Compound & Symmetry & Case & Functional & Change in relaxation volume upon pair formation [Å3] & Maximum displacement d_max of the host atoms [angstrom] & V Bader charge [e] & Shortest vanadium-copper distance [angstrom] & Offset Δr(V) from the lattice site [angstrom] & O Bader charge [e] \\
\hline
Cu & Fm-3m & V-O pair (V on Cu's site and interstitial O), 108-site supercell, 1.80 Å apart, sharing 4 host neighbours, O beside 5 Cu & r²SCAN & -0.7 & 0.21 & 1.17 & 2.51 & 0.10 & -1.16 \\